Simulation summary

According to DFT-PBEsol, a Ru substitutional on Sb (RuSb) in Cu₃SbSe₄ in I4̄2m (site fraction 1/4) has a substitution energy of 0.73 eV.

At the AM05 level, Co2NiAgAl4 in Cmmm shows an electronic DOS in a window of about ±0.4 eV centered on the Fermi energy of 0.483 states/eV per atom.

According to HISS, a (101)-oriented slab of Ni₄Sn₂Sr (thickness ~8 Å, Pd replacing the outermost Ni atoms) has a calculated band gap of 0.00 eV.

At the DFT-PBEsol level, a (112̄0) slab of CoFe₄Mn in P3m1 (7.3 Å thick film) (remark: doubtful) shows a calculated band gap of 0.00 eV.

According to DFT-r2SCAN, CaSi₂SrZn₂ in P3̄m1 has an electronic DOS in a window of about ±0.4 eV centered on the Fermi energy of 0.222 states/eV per atom.

At the DFT-r2SCAN level, a Pt substitutional on Ni (PtNi) in GeNi₂Zn₃ in Fd3̄m (site fraction 1/8) shows a cell length a of 10.85 Å, a mean distance between the dopant and its 12 nearest neighbours of 2.665 Å and a volumetric strain based on volume per atom of 2.688 %.

According to DFT-r2SCAN, the (100) surface of SrRhGa3 in I4mm (6.5 Å film) has a mean nearest-neighbor separation of 2.620 Å, a vertical distance between the film's topmost and bottommost nuclei of 4.514 Å and a shortest interatomic distance of 2.425 Å.

At the HISS level, an Y substitutional on Ba (YBa) (10-fold site) in AlBa₃O₅ in I4/mcm (site fraction 1/24) (remark: doubtful: this method may have relaxed the cell to another structure than the given one) shows an electronic DOS in a window of about ±0.4 eV centered on the Fermi energy of 0.359 states/eV per atom.

At the DFT-r2SCAN level, LuPtSn in P6̄2m shows an E_f of -1.14 eV/atom.

At the PET-OMAD-S (machine-learned potential) level, a neutral Sn vacancy defect (VSn) (site 3 of 8) in Ge₂S₉SeSn₈ in P1 (40-atom supercell, elemental reference states) shows an energy of formation of 0.45 eV.

According to DFT-r2SCAN, Al₉NbTa₂ in I4/mmm has an electronic DOS in a window of about ±0.4 eV centered on the Fermi energy of 0.158 states/eV per atom.

At the sX-LDA level, Na4InBr5 in I4/m shows a calculated band gap of 2.99 eV.

At the DFT-PBEsol level, Sb substituting for As (9-fold site) in SrRh6As4 in P-6m2 (1 in 12) shows a substitution energy of 0.48 eV.

According to LAK, a Pb substitutional on Sn (PbSn) in IrNb₆Sn in Pm3̄ (site fraction 1/4) (remark: doubtful: it includes the strain energy of another functional's geometry) has a substitution energy of 1.35 eV.

At the HISS level, As₃Ga₄Sb in I4̄2m shows a calculated maximum gap around the Fermi energy of 1.336 eV and a calculated HOMO-LUMO gap of 1.336 eV. Experiment gives GaAs0.75Sb0.25 (alloy, F-43m) a band gap of 1.08 eV (film, 300 K, photoemission).

At the DFT-r2SCAN level, Zr substituting for Sc in Sc4Ru3In in P4/mmm (1 in 16) shows a cell length a of 4.589 Å, a lattice parameter c of 6.731 Å, a mean distance between the dopant and its 13 nearest neighbours of 2.991 Å and a volumetric strain based on volume per atom of 0.373 %.

According to DFT-HSE06, the (001) surface of Mg4ZnIn5 in P-1 (13.5 Å film) has a work function Φ of 3.88 eV.

According to DFT-HSE06, a (101̄0) slab of FeHf₂V₃ in P6₃/mmc (4.4 Å thick film) has a work function Φ of 3.57 eV.

According to r2SCAN+SOC, a neutral Al-on-Hf antisite in Al4HfZr2C6 in R-3m (52-atom cell, from the pure elements) (remark: doubtful: it includes the strain energy of another functional's geometry) has an energy of formation of 4.20 eV.

According to DFT-HSE06, a (112̄0) slab of BaIr in P6₃/mmc (10.9 Å thick film) has a work function Φ of 2.26 eV.

According to DFT-PBEsol, a (100) film of Sc5GeS5 (about 11 Å thick (on the ordered crystal's own axes)) has an electronic DOS in a window of about ±0.2 eV centered on the Fermi energy of 0.340 states/eV per atom.

At the DFT-HSE06 level, a (100) slab of Au₄InPd in C2/m (13.0 Å thick film) shows a work function Φ of 4.71 eV.

According to DFT-PBEsol, Ba2Pt6GeAs in R-3m (remark: without LO-TO splitting) has a highest Γ-point phonon frequency of 291 1/cm.

At the DFT-r2SCAN level, the (001) surface of Pb2CdTe3 in Immm (19.9 Å film) shows an E_vac − E_VBM of 4.60 eV.